Simulation summary

MgCdSn2P4 [I-4] / DFT (r2SCAN) / hole effective mass (harmonic mean over directions): 0.266 m₀
cubic Pd7Ti [Fm-3m], (001) plane strained biaxially by +3% / DFT (r2SCAN) / wavenumber of the lowest-lying optical phonon at the Brillouin zone centre (negative if imaginary): -38.84 cm^-1